Simulation summary

ligand dissociation Rh(CH₃C(O)CHC(CH₂)O)(C₂H₄)₂* → Rh(C₂H₄)₂* + CH₃C(O)CHC(CH₂)O* on the (111) facet of Rh by rev-vdW-DF2 => Rh-O distance in the transition state (breaking bond) 2.47 Å, magnitude of the transition state's imaginary frequency (rigid slab) 25 cm-1, net Bader charge on the adsorbate in the transition state -0.50 e, zero-point correction to the forward barrier -0.03 eV